Computed values

According to HSE06, a V_O defect in the vicinity of the interface between HfO2 and the Ga-terminated (001) surface of GaAs (0.4 Å into the amorphous HfO2 from interface 2, the lower cation-terminated (001) face of GaAs against HfO2, at a site bonded to 2 Ga + 1 Hf) (remark: one site in one model) has a net spin moment (charge state -1) of 1 μB, a shortest distance across the vacancy, Ga-Ga (charge state -1) of 2.75 Å and a largest Hirshfeld spin of one atom, on Ga (charge state -1) of 0.21 μB.
At the HSE06 level, nitrogen substituting for oxygen near the interface of amorphous Al2O3 on amorphous InGaZn4O7 (d = 0.0 Å from interface 1 into a-Al2O3, first shell 2 Al / 2 Zn) (remark: one site in one model) shows a net spin moment (charge state +1) of 0.00 μB, a length of the N atom's shortest bond, to O (charge state +1) of 1.537 Å and an intrinsic atomic orbital (IAO) charge of the N atom (charge state +1) of -0.82 e.